MgZnO$_2$ [C2/m, monoclinic] (-1% uniaxial strain along [010]) was studied in r2SCAN, where its computed energy gap equals 2.93 eV. Experimentally, Mg0.5Zn0.5O (alloy) has a band gap of 4.5 eV (film, metastable solid solution).
HfV2CN2 [I4mm] was studied in PBEsol, where its computed energy gap equals 0.00 eV.